With ωB97X-D3(BJ), we obtain for gaseous BBr2⁻ (singlet, anion of: boron dibromide) a B-Br distance (center to ligand) of 2.094 Å and a Br-B-Br angle of 102 degrees. With ωB97X-D3(BJ), we obtain for the protonolysis reaction BBr3(g) + HCl(g) → BBr2Cl(g) + HBr(g) a B-Br distance (reacting bond in the first reactant) of 1.89 Å, a B-Br Mayer bond order (reacting bond in the first reactant) of 1.38, a Hirshfeld charge on the B in the first reactant of 0.09 e, a H-Cl distance (reacting bond in the second reactant) of 1.28 Å and a H-Cl Mayer bond order (reacting bond in the second reactant) of 0.99.